Calculated properties

Formula  Symmetry  Case  Functional  EA [eV]
(10-10)-oriented trigonal calcium magnesium sulfide CaMg2S3 surface  P-3m1  d_slab = 9.8 Å  DFT-r2SCAN  3.27